Hf6RhGa2 (P-62m) | r2SCAN | volume per atom: 19.6 A^3/atom
NbVCSe2 (P3m1) | r2SCAN+rVV10 | volume per atom: 16.1 A^3/atom